First-principles data

Task: estimate the PET-OMAD-S (machine-learned potential) result for intermetallic Y₃Rh₂ZnAu₂ [Ama2, no. 40].
Answer: average volume per atom 19.9 Å³ per atom

Task: estimate the optPBE-vdW result for a neutral vanadium monovacancy (v(V)) in strontium vanadium nickel arsenide (SrVNiAs₂) [I4̄m2, no. 119] (25-atom cell).
Answer: density of states within about 0.4 eV of the Fermi energy 0.598 states/eV per atom, degree of spin polarisation around EF 1.81 %, net spin magnetic moment per cell 0.240 μ_B and maximum atom-resolved spin moment 0.093 μ_B

Q: What does HSE06 give for the (100) surface plane of intermetallic HfVGa [P4/nmm, no. 129] (9.2 Å film)?
A: The work function is 3.87 eV.

Task: estimate the PBEsol result for the (010) surface plane of intermetallic Pd₄CuSn [C2/m, no. 12] (8.6 Å film).
Answer: work function 4.57 eV

Q: What does PBEsol give for a neutral aluminum interstitial (Alᵢ) in intermetallic HfPt₅Al [P4/mmm, no. 123] (28-atom cell, from the pure elements)?
A: The defect formation energy is -2.30 eV.

Q: What does PBEsol give for a film, in (110) orientation, of intermetallic Ca₅ZnIn₄ (about 8 Å thick, with Tl for the outermost In)?
A: The average nearest-neighbour interatomic distance is 3.214 Å, the thickness t measured between outermost atomic centres is 5.585 Å and the dNN between a substituted site and the rest of the film is 3.257 Å.

Q: What does r²SCAN give for a calcium atom occupying a copper lattice site (Ca(Cu)) in Cu3Au-type PtCu₃ (1 in 24)?
A: The unit cell dimension a is 3.721 Å, the average nearest-neighbor distance at the 12-coordinate dopant site is 2.742 Å and the change in average atomic volume is 3.081 %.

Q: What does PET-OMat-S (machine-learned potential) give for the (101̄0) surface plane of intermetallic Nb₄V₂Mo₃ [P3̄m1, no. 164] (15.5 Å film)?
A: The γ_surf is 2.49 J/m2.

Task: estimate the r²SCAN result for a neutral platinum monovacancy (V(Pt)) (6-fold site) in intermetallic Sr₃Pt₇Au₂ [C2/m, no. 12] (36-atom cell, from the pure elements).
Answer: defect formation energy 1.94 eV

Q: What does HSE06 give for intermetallic AgCu₉ [P4/mmm, no. 123]?
A: The computed band gap Eg is 0.00 eV.

Task: estimate the PBEsol result for zinc hafnium oxide (ZnHfO₃) [R3c, no. 161].
Answer: CBM effective mass 0.39 m_e

Task: estimate the r²SCAN result for an indium atom occupying a zinc lattice site (In(Zn)) in sodium lithium zinc oxide (NaLiZnO₂) [P3m1, no. 156] (1 in 9).
Answer: computed largest Eg near the Fermi energy 1.898 eV and computed energy of the lowest unoccupied state relative to the highest occupied state 0.000 eV

Task: estimate the HSE06 result for a tantalum atom occupying a titanium lattice site (Ta(Ti)) in intermetallic Ti₂Rh [I4/mmm, no. 139] (1 in 18).
Answer: energy of substitution 0.37 eV

Task: estimate the HSE12s result for the (100) surface of Ga2BN3 [Imm2] (7.4 Å film).
Answer: computed Eg (direct) 3.216 eV

Q: What does optPBE-vdW give for the (001) surface of Mn2Pd3Au6 [C2/m] (9.8 Å film)?
A: The work function is 5.11 eV.

Q: What does PBEsol give for the (100) surface plane of intermetallic Fe₂PtNi [I4/mmm, no. 139] (5.5 Å film)?
A: The work function is 4.91 eV.